{"formula": "monoclinic Co6NiSi7", "sg": "C2/m, #12", "case": "point defect V_Co^0 (site 2 of 3), supercell size: 28 atoms", "xc": "DFT (r2SCAN)", "density of states within about 0.4 eV of the Fermi level [states/eV per atom]": 0.370, "spin polarisation near the Fermi level [%]": -20.17, "net spin moment of the cell [μB]": 5.781, "largest spin moment on one atom [μB]": 0.989}
{"formula": "orthorhombic La2RuFeSi4", "sg": "Amm2, #38", "case": "point defect Fe_Si^0 (site 2 of 4), supercell size: 32 atoms", "xc": "OFR2", "density of states within about 0.4 eV of the Fermi level [states/eV per atom]": 0.607, "spin polarisation near the Fermi level [%]": -9.44, "net spin moment of the cell [μB]": 4.848, "largest spin moment on one atom [μB]": 2.227}